## trigonal Ba3Cu2Cd2As4 (P-3m1)
r2SCAN results
ΔE_f: -0.86 eV atom⁻¹

## TiCu2Si (P4/mmm)
SevenNet-l3i5 (machine-learned potential) results
polycrystalline shear modulus in the Voigt-Reuss-Hill approximation: 43.65 GPa
Young's modulus (Voigt–Reuss–Hill average): 117.1 GPa
C11: 181.3 GPa
C12: 124.1 GPa
C13: 97.22 GPa
C33: 133.7 GPa

## trigonal HfWC (P31m)
optPBE-vdW results
V/N: 14.2 Å3/atom

## rhombohedral YPdZn4 (R3m)
r²SCAN+SOC results
density of states within about 0.2 eV of the Fermi energy: 0.493 states/eV per atom